Relaxed structures from a DFT study of interstitial H near the interface of HfO2 on In-terminated InAs(001)

They can include metastable forms and reference structures, such as a clean host or a free molecule. Learned potentials proposed many of the starting structures, and made any amorphous part.

A periodic cell (As40H3Hf42In48O95, charge -1), relaxed in r2SCAN:
228
Lattice="12.2171 0 0 0 12.2171 0 -0.5656 0.4822 28.2393" pbc="T T T"
O 0.942 0.732 0.042
In 5.921 3.255 0.232
In 12.109 2.751 0.275
In 8.627 6.894 0.405
In 9.306 11.918 0.435
In 2.882 0.066 0.792
In 2.786 6.53 0.763
As 10.68 7.965 1.59
As 1.238 4.64 1.708
As 7.384 4.913 1.692
As 10.39 1.625 1.825
As 7.37 10.8 1.757
As 4.58 1.671 1.925
As 4.55 8.041 1.852
As 1.295 10.659 2.036
In 8.87 3.304 3.249
In 11.919 6.234 3.2
In 9.036 9.298 3.231
In 2.911 3.241 3.256
In 5.996 0.108 3.435
In 12.002 0.134 3.363
In 5.914 6.344 3.363
In 2.908 9.264 3.513
As 1.359 1.712 4.782
As 10.449 4.742 4.794
As 4.355 4.795 4.825
As 1.278 7.673 4.825
As 7.5 7.839 4.828
As 7.467 1.738 4.862
As 10.442 10.848 4.854
As 4.426 10.853 4.946
In 5.878 3.245 6.349
In 12.039 3.231 6.312
In 12.009 9.288 6.324
In 2.842 0.192 6.368
In 8.959 0.177 6.399
In 2.809 6.239 6.415
In 8.962 6.277 6.36
In 5.968 9.32 6.421
As 1.343 10.81 7.84
As 4.337 1.739 7.881
As 10.53 1.703 7.854
As 1.267 4.75 7.935
As 7.394 4.787 7.865
As 4.375 7.788 7.877
As 10.484 7.793 7.881
As 7.46 10.862 7.946
In 8.988 3.273 9.315
In 5.846 0.175 9.375
In 2.817 3.241 9.449
In 5.864 6.282 9.444
In 2.852 9.297 9.423
In 12.015 12.319 9.356
In 11.993 6.329 9.475
In 8.98 9.285 9.464
As 7.429 1.752 10.768
As 1.253 1.674 10.893
As 10.392 4.819 10.944
As 10.624 10.728 10.941
As 4.388 10.821 10.934
As 4.286 4.828 10.987
As 7.399 7.779 10.999
As 1.302 7.856 11.03
In 8.965 12.335 12.12
In 5.991 3.342 12.307
In 11.902 3.216 12.367
In 2.792 12.349 12.367
In 5.905 9.32 12.544
In 2.75 6.333 12.616
In 8.893 6.287 12.604
In -0.056 9.385 12.756
As 4.479 1.688 13.634
As 10.195 1.726 13.745
As 7.656 10.866 13.814
As 1.167 4.635 14.03
As 7.312 4.705 14.166
As 10.526 7.701 14.176
As 4.246 7.97 14.164
As 1.492 11.076 14.261
In 5.972 12.376 15.099
In 3.018 3.159 15.158
In 11.815 0.458 15.281
In 8.462 2.695 15.508
In 11.422 5.569 15.542
In 5.505 6.1 15.464
In 9.268 9.579 15.529
In 3.252 9.773 15.897
O 10.984 10.831 16.019
O 3.861 4.873 16.063
O 9.895 4.231 16.245
O 5.224 10.8 16.241
O 6.652 1.644 16.498
O 2.652 1.71 16.556
O -0.204 2.079 16.775
H 8.229 9.401 16.904
H 8.187 5.819 17.109
O 9.391 1.694 17.23
O 1.474 9.245 17.269
O 11.744 5.386 17.741
O 5.579 6.259 17.689
O 8.286 6.554 17.726
O 10.846 8.348 17.673
Hf 11.841 10.129 17.695
Hf 10.646 3.238 17.847
O 4.098 9.049 17.829
Hf 1.405 1.716 17.978
Hf 3.843 5.193 18.063
Hf 5.68 10.35 18.173
O 0.728 11.955 18.231
Hf 5.811 1.774 18.308
O 4.623 3.268 18.275
O 4.873 12.241 18.522
O 2.219 3.875 18.568
Hf 10.231 6.738 18.617
O 10.089 10.939 18.624
O 7.493 11.429 18.605
O 2.327 6.529 18.685
Hf 9.039 0.527 18.847
Hf 2.453 8.692 18.939
O 6.959 8.905 18.969
O 0.055 3.102 19.213
O 9.687 4.632 19.186
Hf 6.739 6.861 19.234
O 7.513 2.064 19.324
Hf 0.745 5.152 19.439
O 2.52 1.198 19.638
O 0.425 9.647 19.642
O 9.994 2.154 19.689
Hf 8.65 9.967 19.726
O 2.873 10.549 19.736
O 8.978 7.777 19.88
O 11.764 6.883 20.006
O 4.328 4.982 20.06
O 7.184 5.108 20.143
O 4.813 7.601 20.153
Hf 3.358 3.158 20.291
O 5.291 10.367 20.263
Hf 1.228 11.559 20.306
Hf 8.439 3.533 20.372
O 4.958 1.859 20.455
Hf 4.225 12.063 20.478
O 11.713 12.539 20.564
O 9.003 11.858 20.79
O 2.121 4.977 20.98
O 1.938 7.925 20.986
Hf 11.539 2.39 21.103
O 10.264 9.541 21.215
Hf 0.017 8.485 21.28
O -0.279 4.531 21.397
Hf 3.517 6.51 21.353
O 6.968 7.323 21.576
Hf 5.687 8.916 21.565
O 1.319 2.551 21.722
O 7.714 9.78 21.711
O 2.639 12.179 21.813
O 5.84 12.333 21.869
O 9.733 3.242 22.021
O 8.927 5.847 22.039
Hf 8.949 7.968 22.02
O 6.964 3.303 22.062
Hf 10.601 11.527 22.086
O 0.43 10.458 22.152
O 3.74 2.983 22.319
Hf 6.956 5.32 22.42
O 5.058 5.696 22.503
Hf 5.495 1.956 22.579
O 11.246 1.186 22.72
O 10.92 7.472 22.651
O 4.177 8.163 22.697
Hf 10.598 5.103 22.827
Hf 1.457 4.498 22.876
Hf 7.203 11.441 23.144
Hf 2.319 1.464 23.211
O 2.785 5.906 23.27
O 5.643 10.135 23.279
O 9.081 12.287 23.432
O 0.13 5.656 23.832
O 4.092 1.046 24.043
Hf 9.875 1.965 23.991
O 8.651 8.064 23.977
O 10.867 10.621 24.031
O 6.716 1.081 24.058
O 11.139 3.528 24.136
O 1.035 0.425 24.34
O 1.864 3.165 24.296
O 6.855 5.349 24.406
Hf 4.55 6.138 24.432
Hf 0.746 10.599 24.369
Hf 4.28 9.27 24.542
O 9.865 5.751 24.684
O 0.428 8.589 24.685
O 2.765 10.594 24.709
Hf 10.631 7.843 24.812
O 8.42 3.051 24.875
O 7.802 10.548 24.948
O 5.793 7.828 25.005
O 3.231 7.645 25.239
O 4.155 4.51 25.374
O 10.675 0.969 25.535
Hf 11.623 4.819 25.725
Hf 7.5 8.6 25.703
Hf 9.648 11.223 25.655
Hf 7.026 1.843 25.924
Hf 8.304 4.876 25.93
O 9.75 9.149 26.043
O 5.062 10.435 26.047
Hf 3.928 12.253 25.985
Hf 1.389 7.376 26.101
O 1.414 5.343 26.167
Hf 0.378 1.003 26.302
Hf 2.563 3.656 26.278
O 11.57 6.83 26.255
O 0.228 11.109 26.309
O 2.454 1.459 26.434
O 8.243 0.509 26.612
O 5.3 1.267 26.648
O 0.297 3.129 26.574
O 8.131 6.778 26.596
O 6.947 3.639 26.974
O 10.062 4.359 26.968
H 2.92 6.724 27.402
O 6.941 8.909 27.633
O 1.052 8.465 27.728
O 10.102 11.202 27.663
O 3.504 11.505 27.832
O 3.411 4.074 27.955
In -0.406 10.001 28.173
In 5.19 10.108 28.21

A periodic cell (As40H3Hf42In48O95, charge -1), relaxed in r2SCAN:
228
Lattice="12.2171 0 0 0 12.2171 0 -0.5656 0.4822 28.2393" pbc="T T T"
O 0.863 0.739 0.028
In 12.044 2.764 0.233
In 5.909 3.276 0.203
In 8.638 6.895 0.395
In 9.313 11.92 0.422
In 2.875 0.136 0.69
In 2.78 6.537 0.745
As 10.685 7.987 1.584
As 1.227 4.646 1.689
As 7.389 4.919 1.693
As 10.378 1.633 1.84
As 7.376 10.81 1.756
As 4.578 1.692 1.907
As 4.548 8.045 1.852
As 1.327 10.716 2.005
In 2.919 3.27 3.233
In 11.941 6.262 3.181
In 9.052 9.322 3.226
In 8.879 3.329 3.26
In 6.002 0.134 3.41
In 12.027 0.159 3.352
In 5.928 6.364 3.36
In 2.919 9.308 3.489
As 1.379 1.748 4.785
As 4.369 4.814 4.827
As 10.475 4.781 4.793
As 1.296 7.711 4.817
As 7.52 7.865 4.831
As 7.47 1.756 4.865
As 4.448 10.886 4.943
As 10.465 10.875 4.854
In 12.071 3.283 6.308
In 12.04 9.327 6.325
In 2.872 0.232 6.364
In 8.987 0.214 6.394
In 5.903 3.28 6.355
In 2.837 6.284 6.403
In 9.002 6.323 6.362
In 5.999 9.361 6.415
As 10.557 1.757 7.839
As 1.379 10.853 7.838
As 4.365 1.773 7.897
As 1.299 4.804 7.945
As 7.448 4.816 7.856
As 4.411 7.832 7.866
As 10.522 7.84 7.901
As 7.492 10.9 7.957
In -0.164 0.172 9.328
In 9.042 3.321 9.332
In 5.882 0.216 9.404
In 5.929 6.331 9.408
In 2.9 9.345 9.421
In 2.857 3.294 9.459
In -0.179 6.385 9.508
In 9.031 9.35 9.486
As 7.474 1.802 10.775
As 1.295 1.708 10.889
As 4.368 4.886 10.945
As 10.662 10.845 10.933
As 10.446 4.858 10.964
As 7.435 7.832 10.984
As 1.362 7.93 11.035
As 4.415 10.865 10.957
In 8.993 12.408 12.18
In 6.047 3.406 12.31
In -0.169 3.321 12.39
In 2.816 12.395 12.405
In 2.838 6.37 12.578
In 8.992 6.42 12.599
In 5.96 9.373 12.558
In -0.03 9.494 12.733
As 4.525 1.742 13.622
As 10.234 1.853 13.762
As 7.704 10.902 13.856
As 1.309 4.758 14.01
As 7.431 4.744 14.122
As 10.69 7.788 14.102
As 4.316 7.988 14.155
As 1.453 11.183 14.29
In 5.914 12.34 15.067
In 3.049 3.208 15.155
In 11.154 5.273 15.296
In 11.637 0.521 15.459
In 5.61 6.099 15.453
In 9.35 9.504 15.512
In 8.38 2.579 15.565
In 3.191 9.74 15.908
O 11.02 10.803 16.047
O 3.95 4.905 16.052
O 5.134 10.8 16.204
O 6.676 1.6 16.449
O 2.723 1.751 16.556
O -0.127 2.208 16.777
H 8.244 9.231 16.817
O 9.647 1.414 17.109
O 8.793 3.828 17.216
H 8.552 4.793 17.266
O 1.56 9.259 17.299
O 5.638 6.322 17.645
O 10.939 8.302 17.625
O 8.465 6.37 17.702
Hf -0.309 10.06 17.707
O 11.66 5.208 17.777
O 4.118 9.041 17.785
Hf 10.674 3.21 17.936
Hf 1.466 1.729 17.984
Hf 3.869 5.291 18.044
Hf 5.679 10.337 18.148
O 0.755 11.989 18.25
Hf 5.849 1.804 18.29
O 4.702 3.357 18.301
O 2.269 3.908 18.535
Hf 10.292 6.679 18.548
O 7.545 11.34 18.499
O 4.919 12.272 18.477
O 10.127 10.827 18.647
O 2.282 6.525 18.689
Hf 9.096 0.437 18.77
Hf 7.075 6.769 19.018
O 6.908 8.846 18.965
Hf 2.569 8.669 19.054
O 7.575 1.953 19.259
O 0.118 3.036 19.265
Hf 0.749 5.119 19.441
O 9.871 4.633 19.462
O 2.601 1.293 19.646
O 10.019 2.107 19.611
O 0.462 9.628 19.662
Hf 8.629 9.923 19.719
O 2.893 10.594 19.721
O 9.012 7.753 19.855
O 4.357 5.119 20.03
O 11.81 6.863 19.984
O 7.21 5.028 20.078
Hf 3.479 3.221 20.209
O 4.337 7.9 20.163
O 5.336 10.436 20.217
Hf 8.464 3.477 20.327
Hf 1.209 11.524 20.335
O 5.052 1.885 20.406
Hf 4.232 12.11 20.433
O 11.695 12.512 20.565
O 8.983 11.81 20.759
O 2.144 4.881 20.987
Hf 11.532 2.36 21.122
O 1.854 7.877 21.11
O 10.219 9.506 21.246
Hf -0.042 8.433 21.272
O -0.272 4.52 21.426
Hf 3.449 6.503 21.393
O 6.868 7.275 21.429
Hf 5.608 8.886 21.474
O 7.662 9.73 21.686
O 1.215 2.5 21.835
O 2.637 12.169 21.793
O 5.803 12.331 21.875
O 9.712 3.192 22.007
O 6.969 3.267 22.034
Hf 8.876 7.931 22.005
O 8.856 5.838 22.072
Hf 10.566 11.491 22.074
O 0.398 10.457 22.156
O 3.726 2.902 22.256
Hf 6.888 5.283 22.323
O 4.984 5.599 22.497
Hf 5.502 1.944 22.577
O 10.859 7.423 22.637
O 11.195 1.137 22.723
Hf 10.559 5.086 22.799
O 4.23 8.047 22.761
Hf 1.418 4.455 22.883
Hf 7.161 11.395 23.117
Hf 2.321 1.439 23.202
O 5.583 10.103 23.207
O 2.722 5.885 23.303
O 9.038 12.24 23.424
O 0.084 5.63 23.835
Hf 9.83 1.941 23.966
O 8.602 8.056 23.964
O 10.84 10.599 24.042
O 4.088 1.041 24.076
O 6.702 1.052 24.059
O 11.093 3.507 24.128
O 1.03 0.42 24.348
O 1.897 3.146 24.315
O 6.844 5.347 24.338
Hf 4.525 6.144 24.41
Hf 0.726 10.589 24.352
Hf 4.27 9.255 24.535
O 9.831 5.74 24.674
O 0.391 8.58 24.673
O 2.747 10.575 24.692
Hf 10.594 7.83 24.791
O 8.382 3.031 24.868
O 7.748 10.528 24.935
O 5.761 7.815 25.05
O 3.193 7.653 25.239
O 4.134 4.536 25.4
O 10.636 0.948 25.519
Hf 9.601 11.202 25.631
Hf 11.587 4.816 25.708
Hf 7.475 8.585 25.705
Hf 6.996 1.825 25.918
Hf 8.256 4.876 25.87
O 9.701 9.132 26.032
O 5.051 10.435 26.033
Hf 3.911 12.243 25.976
Hf 1.357 7.375 26.085
O 1.379 5.344 26.176
O 11.531 6.829 26.244
Hf 0.333 1.001 26.281
Hf 2.538 3.669 26.281
O 0.234 11.107 26.309
O 2.429 1.437 26.51
O 8.212 0.494 26.617
O 0.274 3.129 26.555
O 8.095 6.759 26.6
O 5.277 1.254 26.663
O 6.907 3.64 26.95
O 10.028 4.342 26.955
H 2.916 6.727 27.391
O 6.937 8.914 27.646
O 10.088 11.19 27.644
O 1.03 8.462 27.724
O 3.51 11.484 27.839
O 3.388 4.082 27.969
In -0.395 10.027 28.158
In 5.189 10.114 28.2

A periodic cell (As40H3Hf42In48O95, net moment 1 μB), relaxed in r2SCAN:
228
Lattice="12.2171 0 0 0 12.2171 0 -0.5656 0.4822 28.2393" pbc="T T T"
O 0.893 0.733 0.04
In 5.899 3.265 0.218
In 12.062 2.754 0.257
In 8.623 6.883 0.405
In 9.295 11.905 0.442
In 2.865 0.095 0.751
In 2.768 6.52 0.752
As 10.671 7.965 1.597
As 1.218 4.633 1.706
As 7.377 4.903 1.699
As 10.373 1.619 1.838
As 7.359 10.792 1.771
As 4.569 1.675 1.921
As 4.534 8.03 1.854
As 1.3 10.679 2.03
In 2.901 3.244 3.249
In 11.914 6.234 3.199
In 9.031 9.294 3.237
In 8.861 3.302 3.261
In 5.983 0.111 3.43
In 12.002 0.137 3.363
In 5.907 6.341 3.361
In 2.903 9.272 3.505
As 1.359 1.714 4.794
As 10.448 4.743 4.805
As 4.351 4.791 4.831
As 1.276 7.678 4.828
As 7.497 7.833 4.838
As 7.458 1.731 4.876
As 10.445 10.846 4.86
As 4.426 10.854 4.955
In 12.039 3.233 6.315
In 12.015 9.293 6.327
In 2.845 0.195 6.374
In 8.964 0.175 6.4
In 5.876 3.248 6.355
In 2.814 6.248 6.411
In 8.964 6.278 6.368
In 5.973 9.321 6.422
As 4.342 1.739 7.901
As 10.535 1.701 7.861
As 1.272 4.758 7.941
As 7.4 4.784 7.878
As 4.385 7.79 7.884
As 10.492 7.796 7.895
As 1.352 10.811 7.853
As 7.475 10.853 7.96
In 8.997 3.268 9.32
In 5.863 0.173 9.381
In 5.885 6.294 9.446
In 2.876 9.307 9.429
In 12.026 12.326 9.358
In 2.819 3.249 9.452
In 12.007 6.337 9.483
In 8.996 9.282 9.483
As 7.452 1.74 10.783
As 1.26 1.679 10.904
As 10.405 4.821 10.947
As 4.303 4.835 10.982
As 7.417 7.777 11.024
As 1.33 7.859 11.038
As 10.638 10.742 10.957
As 4.414 10.823 10.95
In 8.969 12.324 12.163
In 5.993 3.328 12.291
In 11.91 3.228 12.37
In 2.815 12.361 12.363
In 2.797 6.346 12.616
In 8.919 6.275 12.617
In 5.941 9.338 12.57
In -0.027 9.401 12.744
As 4.487 1.696 13.643
As 10.226 1.729 13.769
As 7.696 10.852 13.881
As 1.244 4.607 14.011
As 7.332 4.672 14.144
As 10.561 7.724 14.16
As 4.282 7.969 14.17
As 1.521 11.079 14.248
In 5.943 12.346 15.095
In 3.08 3.169 15.219
In 11.851 0.46 15.308
In 8.408 2.6 15.496
In 5.567 6.096 15.461
In 11.66 5.723 15.558
In 9.35 9.56 15.605
In 3.225 9.73 15.937
O 11.05 10.839 16.044
O 3.894 4.912 16.071
O 9.814 4.321 16.248
O 5.162 10.799 16.224
O 6.661 1.644 16.465
O 2.713 1.709 16.596
H 9.199 5.021 16.573
O -0.155 2.115 16.766
H 8.276 9.315 16.937
O 9.436 1.721 17.195
O 1.56 9.263 17.31
O 5.633 6.324 17.64
O 8.486 6.435 17.625
O 10.95 8.334 17.594
O 11.773 5.329 17.707
Hf -0.279 10.12 17.718
O 4.121 9.047 17.81
Hf 10.706 3.218 17.904
Hf 1.448 1.71 18.013
Hf 3.87 5.297 18.072
Hf 5.672 10.352 18.17
Hf 5.825 1.808 18.3
O 4.689 3.36 18.297
O 0.766 11.971 18.267
Hf 10.279 6.751 18.541
O 7.525 11.4 18.527
O 4.893 12.278 18.493
O 2.269 3.92 18.553
O 10.113 10.892 18.614
O 2.285 6.539 18.697
Hf 9.074 0.488 18.802
Hf 7.105 6.783 18.96
O 6.914 8.866 18.965
Hf 2.566 8.681 19.077
O 0.105 3.08 19.228
O 9.756 4.597 19.189
O 7.555 2.032 19.271
Hf 0.775 5.156 19.463
O 10.033 2.128 19.642
O 2.587 1.295 19.666
O 0.454 9.631 19.671
Hf 8.626 9.961 19.714
O 2.891 10.598 19.745
O 9.018 7.779 19.834
O 4.355 5.113 20.049
O 11.777 6.865 19.989
O 7.226 5.072 20.059
Hf 3.464 3.221 20.234
O 4.332 7.914 20.178
O 5.336 10.449 20.236
Hf 8.454 3.504 20.341
O 5.041 1.894 20.418
Hf 1.213 11.517 20.384
Hf 4.231 12.118 20.458
O 11.716 12.53 20.571
O 8.993 11.86 20.735
O 2.14 4.911 20.996
Hf 11.538 2.373 21.129
O 1.84 7.873 21.112
O 10.214 9.536 21.226
Hf -0.049 8.447 21.286
O -0.292 4.54 21.392
Hf 3.46 6.518 21.412
O 6.881 7.304 21.46
Hf 5.611 8.9 21.491
O 7.67 9.768 21.679
O 1.232 2.527 21.822
O 2.636 12.176 21.817
O 5.801 12.35 21.892
O 9.721 3.229 21.995
O 6.967 3.297 22.022
O 8.878 5.851 22.022
Hf 8.874 7.96 22.008
Hf 10.563 11.513 22.083
O 0.395 10.459 22.16
O 3.73 2.925 22.272
Hf 6.898 5.316 22.336
O 4.993 5.618 22.507
Hf 5.503 1.964 22.592
O 10.854 7.451 22.638
O 11.193 1.16 22.721
Hf 10.558 5.103 22.807
O 4.223 8.062 22.77
Hf 1.413 4.476 22.892
Hf 2.318 1.457 23.223
O 5.585 10.108 23.221
Hf 7.15 11.414 23.153
O 2.726 5.892 23.315
O 9.031 12.267 23.4
O 0.08 5.65 23.83
Hf 9.835 1.95 23.987
O 8.599 8.066 23.959
O 10.835 10.625 24.038
O 4.088 1.056 24.077
O 6.697 1.067 24.076
O 11.102 3.517 24.119
O 1.017 0.427 24.345
O 1.883 3.165 24.315
O 6.853 5.359 24.339
Hf 4.528 6.15 24.427
Hf 0.721 10.596 24.377
Hf 4.265 9.263 24.551
O 9.825 5.746 24.667
O 0.383 8.586 24.678
O 2.742 10.585 24.704
Hf 10.591 7.833 24.799
O 8.382 3.037 24.87
O 7.756 10.542 24.951
O 5.761 7.821 25.056
O 3.193 7.658 25.249
O 4.137 4.537 25.407
O 10.638 0.955 25.527
Hf 11.581 4.816 25.714
Hf 7.473 8.592 25.719
Hf 9.61 11.21 25.656
Hf 7.001 1.834 25.938
Hf 8.258 4.879 25.888
O 9.704 9.137 26.033
O 5.051 10.442 26.043
Hf 3.912 12.255 25.992
Hf 1.353 7.374 26.092
O 1.372 5.342 26.174
O 11.527 6.827 26.246
Hf 0.346 1.007 26.296
Hf 2.54 3.672 26.29
O 0.215 11.109 26.315
O 2.428 1.452 26.475
O 8.219 0.499 26.628
O 0.262 3.127 26.565
O 8.1 6.768 26.599
O 5.279 1.264 26.677
O 6.908 3.648 26.958
O 10.021 4.349 26.951
H 2.898 6.719 27.394
O 1.021 8.456 27.728
O 6.93 8.909 27.652
O 10.082 11.184 27.662
O 3.495 11.491 27.842
O 3.38 4.082 27.978
In -0.409 10.009 28.175
In 5.177 10.107 28.212

A periodic cell (As40H3Hf42In48O95, charge +1), relaxed in r2SCAN:
228
Lattice="12.2171 0 0 0 12.2171 0 -0.5656 0.4822 28.2393" pbc="T T T"
O 0.888 0.73 0.04
In 5.903 3.263 0.22
In 12.054 2.753 0.253
In 8.627 6.88 0.407
In 9.295 11.898 0.45
In 2.866 0.099 0.743
In 2.766 6.523 0.758
As 10.672 7.96 1.61
As 1.217 4.629 1.712
As 7.383 4.897 1.709
As 10.374 1.616 1.847
As 7.36 10.784 1.784
As 4.569 1.673 1.928
As 4.535 8.029 1.864
As 1.307 10.682 2.037
In 11.915 6.226 3.207
In 9.031 9.287 3.247
In 2.901 3.241 3.252
In 8.863 3.294 3.272
In 5.982 0.108 3.436
In 12.005 0.134 3.368
In 5.908 6.336 3.365
In 2.905 9.273 3.513
As 1.361 1.711 4.808
As 10.449 4.736 4.824
As 4.351 4.786 4.843
As 1.277 7.678 4.841
As 7.457 1.723 4.894
As 7.496 7.826 4.853
As 10.448 10.842 4.871
As 4.429 10.851 4.975
In 12.037 3.223 6.328
In 12.016 9.29 6.336
In 2.844 0.191 6.385
In 8.966 0.164 6.41
In 5.873 3.243 6.364
In 2.815 6.245 6.416
In 8.959 6.269 6.379
In 5.976 9.313 6.436
As 4.338 1.736 7.92
As 10.536 1.686 7.883
As 7.395 4.776 7.898
As 4.387 7.782 7.903
As 10.492 7.789 7.906
As 1.352 10.807 7.873
As 1.271 4.755 7.954
As 7.482 10.841 7.984
In 8.991 3.253 9.328
In 5.861 0.164 9.39
In 2.881 9.304 9.439
In 12.027 12.314 9.38
In 2.812 3.248 9.464
In 5.883 6.288 9.463
In 12.004 6.33 9.491
In 9.002 9.265 9.502
As 7.452 1.724 10.799
As 1.255 1.677 10.924
As 4.295 4.832 11.005
As 10.4 4.811 10.953
As 1.332 7.85 11.047
As 7.419 7.766 11.05
As 10.643 10.725 10.988
As 4.416 10.815 10.966
In 8.948 12.292 12.185
In 5.98 3.305 12.296
In 11.897 3.22 12.379
In 2.815 12.355 12.368
In 2.792 6.344 12.631
In 8.92 6.254 12.623
In 5.95 9.342 12.588
In -0.014 9.382 12.756
As 4.484 1.681 13.659
As 10.215 1.714 13.767
As 7.709 10.823 13.923
As 1.244 4.588 14.019
As 7.32 4.664 14.14
As 10.565 7.695 14.169
As 4.283 7.962 14.171
As 1.513 11.073 14.247
In 5.947 12.332 15.103
In 3.092 3.164 15.242
In 11.836 0.449 15.318
In 8.415 2.612 15.493
In 5.57 6.096 15.469
In 11.678 5.715 15.553
In 9.378 9.502 15.675
In 3.217 9.716 15.945
O 11.057 10.819 16.036
O 3.895 4.918 16.064
O 9.85 4.344 16.215
O 5.133 10.794 16.22
O 6.671 1.651 16.447
H 9.229 5.037 16.546
O 2.706 1.693 16.593
O -0.157 2.101 16.758
H 8.23 9.278 16.941
O 9.429 1.746 17.185
O 1.562 9.255 17.305
O 5.638 6.324 17.632
O 8.49 6.435 17.617
O 10.934 8.339 17.567
O 11.786 5.346 17.678
Hf -0.269 10.124 17.726
O 4.123 9.037 17.808
Hf 10.712 3.224 17.896
Hf 1.446 1.701 18.015
Hf 3.871 5.298 18.074
Hf 5.668 10.35 18.173
Hf 5.831 1.809 18.294
O 4.692 3.359 18.281
O 0.763 11.964 18.257
O 2.274 3.921 18.546
Hf 10.279 6.756 18.538
O 7.525 11.4 18.512
O 4.898 12.28 18.486
O 10.11 10.888 18.597
O 2.288 6.539 18.692
Hf 9.075 0.489 18.795
Hf 7.11 6.785 18.958
O 6.912 8.868 18.968
Hf 2.571 8.677 19.084
O 0.109 3.084 19.214
O 9.766 4.603 19.17
O 7.56 2.033 19.264
Hf 0.781 5.158 19.461
O 10.04 2.131 19.628
O 2.59 1.296 19.662
O 0.457 9.623 19.668
Hf 8.624 9.964 19.715
O 2.891 10.602 19.733
O 9.019 7.781 19.827
O 4.361 5.111 20.043
O 11.779 6.866 19.978
O 7.235 5.074 20.05
Hf 3.467 3.218 20.23
O 4.331 7.915 20.178
O 5.334 10.451 20.233
Hf 8.459 3.506 20.334
O 5.048 1.896 20.407
Hf 1.216 11.508 20.396
Hf 4.233 12.123 20.455
O 11.723 12.53 20.561
O 9.001 11.865 20.716
O 2.143 4.911 20.989
Hf 11.543 2.371 21.124
O 1.842 7.869 21.11
O 10.216 9.536 21.219
Hf -0.047 8.443 21.29
O -0.289 4.54 21.384
Hf 3.466 6.515 21.414
O 6.884 7.304 21.458
Hf 5.614 8.901 21.492
O 7.672 9.773 21.677
O 1.236 2.526 21.816
O 2.639 12.172 21.814
O 5.799 12.351 21.893
O 9.726 3.228 21.985
O 6.973 3.296 22.015
O 8.882 5.851 22.015
Hf 8.875 7.961 22.009
Hf 10.562 11.512 22.081
O 0.397 10.455 22.157
O 3.733 2.919 22.266
Hf 6.904 5.314 22.338
O 4.998 5.613 22.506
Hf 5.508 1.965 22.593
O 10.857 7.45 22.636
O 11.196 1.158 22.714
Hf 10.561 5.1 22.803
O 4.228 8.058 22.769
Hf 1.417 4.473 22.889
Hf 2.32 1.455 23.223
O 5.585 10.105 23.221
Hf 7.145 11.416 23.166
O 2.731 5.887 23.312
O 9.027 12.27 23.38
O 0.084 5.647 23.825
Hf 9.835 1.947 23.982
O 8.6 8.066 23.959
O 10.834 10.628 24.035
O 4.088 1.056 24.078
O 6.697 1.066 24.081
O 11.103 3.513 24.114
O 1.019 0.425 24.346
O 1.885 3.163 24.313
O 6.859 5.356 24.338
Hf 4.532 6.147 24.427
Hf 0.72 10.595 24.382
Hf 4.265 9.259 24.553
O 9.828 5.742 24.665
O 0.383 8.584 24.68
O 2.742 10.581 24.707
Hf 10.593 7.829 24.8
O 8.385 3.033 24.872
O 7.762 10.543 24.956
O 5.764 7.819 25.057
O 3.195 7.652 25.25
O 4.141 4.534 25.407
O 10.636 0.951 25.523
Hf 11.586 4.812 25.71
Hf 7.475 8.589 25.721
Hf 9.616 11.207 25.665
Hf 7.006 1.831 25.945
Hf 8.263 4.876 25.888
O 9.709 9.134 26.035
O 5.053 10.439 26.044
Hf 3.915 12.254 25.994
Hf 1.355 7.372 26.094
O 1.377 5.34 26.172
O 11.53 6.822 26.245
Hf 0.345 1.008 26.295
Hf 2.545 3.67 26.289
O 0.208 11.108 26.316
O 2.429 1.447 26.481
O 8.223 0.495 26.637
O 0.265 3.125 26.565
O 8.104 6.765 26.602
O 5.281 1.264 26.68
O 6.914 3.647 26.963
O 10.028 4.344 26.952
H 2.897 6.718 27.402
O 1.02 8.454 27.733
O 6.931 8.906 27.656
O 10.083 11.176 27.672
O 3.501 11.489 27.845
O 3.384 4.075 27.98
In -0.404 10.009 28.181
In 5.179 10.106 28.213
